Calculated properties

* AgCuSF₆ in P1, #1: r²SCAN+rVV10 mass density 4.43 g/cm3, E_hull (compound itself excluded from the hull) 34 meV per atom, cohesive energy (E_coh) 3.37 eV/atom